A (100) slab of monoclinic Ca2Pd2Ga in C2/c, no. 15 (slab thickness = 19.1 Å) was studied in r²SCAN, where its electron work function equals 3.15 eV.
Within PET-OMAD-S (machine-learned potential), Zr substituting for V (site 1 of 3) in NbVNi in Amm2 (1 in 12) is found to have an energy of substitution of 1.31 eV.
Within r²SCAN, a (010) slab of monoclinic calcium metaniobate in C2/m, no. 12 (slab thickness = 5.7 Å) is found to have an EA of 2.95 eV.
Within r2SCAN+SOC, a (100) slab of orthorhombic CsK2Au2 in Cmc21, no. 36 (slab thickness = 5.1 Å) is found to have an electron work function of 1.73 eV.
A (110) slab of tetragonal CoNi4 in I4/m, no. 87 (slab thickness = 7.8 Å) was studied in PBEsol+DMFT, where its calculated bandgap energy equals 0.00 eV.
Within r2SCAN+SOC, tetragonal VRh8 in I4/mmm, no. 139 is found to have a heat of formation of -0.19 eV/atom.
The (001) surface of ZrCoSi in Pnma (7.0 Å film) was studied in GGA-PBEsol, where its surface energy σ equals 2.79 J m-2.
monoclinic TaNb3C5 in Cm, no. 8 was studied in PET-OMat-S (machine-learned potential), where its heat of formation equals -0.09 eV/atom.